DFT results

forsterite (dimagnesium silicate) in Pnma, #62 was studied in HSE06 with spin-orbit coupling where it matters, at 300 K, where its conduction-band DOS effective mass from HSE06 equals 0.42 m₀.

Fm-3m ZrB12(110) on Fm-3m ZrO2(110) was studied in r²SCAN+rVV10 with HSE06 band edges (remark: this method failed a lab check: a barrier's change between two metals on one substrate), where its φBn equals 1.28 eV and its φBp equals 3.72 eV.

R-3m Bi(0001) on P-4m2 AlGaAs2(100) [zincblende (110)] was studied in r²SCAN+rVV10 (remark: this method failed a lab check: work of separation), where its ideal work of separation equals 0.459 J/m^2.

cubic spinel zinc indate was studied in G0W0 with the Wannier-Mott model (from r²SCAN) (remark: with the binding by the Wannier-Mott model), where its calculated optical band gap (G0W0-BSE) equals 3.12 eV and its lowest direct exciton energy (G0W0+BSE) equals 3.16 eV.

Ti2La2SiO9 in C2/m, #12 was studied in r²SCAN, where its minimum matching area on Si(111) within 2% lattice mismatch equals 128 Å² and its epitaxial strain on Si(111) (best simple match) equals 16.1 %.

trigonal SrMg2Sb2(0001) with a trigonal CaMg2Sb2(0001) overlayer, lattice match 2 was studied in r²SCAN+rVV10, where its ideal work of separation equals 1.33 J/m^2, its shortest interfacial contact distance equals 2.89 Å and its interfacial dipole equals 0.0782 eV.

the Ga0.125In0.875As–In0.4375Ga0.5625As0.3125Sb0.6875 heterointerface, coherently strained to (110)-oriented InAs0.8125Sb0.1875 was studied in HSE06 with spin–orbit coupling (remark: a layer has next to no gap), where its barrier height for electrons going from Ga0.125In0.875As to In0.4375Ga0.5625As0.3125Sb0.6875 equals 0.566 eV, its barrier height for holes going from Ga0.125In0.875As to In0.4375Ga0.5625As0.3125Sb0.6875 equals -0.398 eV, its calculated Eg(In0.875Ga0.125As) equals 0.0370 eV and its calculated Eg(In0.4375Ga0.5625As0.3125Sb0.6875) equals 0.204 eV.

Within r²SCAN, PdNa3 in Fm-3m, #225 is found to have a density of 3.19 g/cc, an energy above the convex hull of competing phases of 85 meV per atom, an atomisation energy per atom of 1.82 eV atom⁻¹ and a DOS at the Fermi level of 0.35 per eV per atom.

Within r²SCAN+rVV10, tetragonal Ba2ZrS4(110) with an orthorhombic MoO3(100) overlayer is found to have an ideal work of separation of 0.469 J/m^2, a shortest interfacial contact distance of 2.08 Å and an interfacial dipole of 0.798 eV.

Within r²SCAN+rVV10, orthorhombic Sr2Ge(100) with a monoclinic InNbO4(010) overlayer is found to have an ideal work of separation of 1.56 J/m^2, a shortest interfacial contact distance of 2.38 Å and an interfacial dipole of 1.60 eV.

tetragonal AlInAs2(100) [zincblende (110)] with an orthorhombic BiInO3(010) overlayer was studied in r²SCAN+rVV10, where its ideal work of separation equals 1.84 J/m^2, its shortest interfacial contact distance equals 1.77 Å and its interfacial dipole equals -1.35 eV.

Within r²SCAN with HSE06 band edges, Li on ZnSe(110) (remark: this method failed a lab check: a barrier's change between two contacts on one III–V crystal; this method failed a lab check: a barrier's change between two nitrides or other such compounds on Si or Ge) is found to have a φBn of -0.359 eV and a φBp of 2.65 eV.

Within r²SCAN with hybrid band edges, a-Sc0.8Zr0.2O1.6 on 4H-SiC (remark: a learned potential made the glass) is found to have a barrier height for holes going from 4H-SiC to Sc0.8Zr0.2O1.6 of 2.18 eV.

The (12-2) face of CrVSi4 in P2, #3 was studied in r²SCAN, where its E_surf equals 1.95 J/m^2.

Within r²SCAN+rVV10 with HSE06 band edges, the orthorhombic ZrSi2(010)/cubic ZrCoBi(110) interface (remark: this method failed a lab check: a barrier's change between two metals on one substrate) is found to have a φBn of 0.327 eV and a φBp of 0.968 eV.

Within r²SCAN+rVV10 with HSE06 band edges, cubic Cu3VS4(100) on top of rhombohedral RbLaO2(10-14) is found to have a barrier height for holes going from Cu3VS4 to RbLaO2 of 0.321 eV and a barrier height for electrons going from RbLaO2 to Cu3VS4 of -2.42 eV.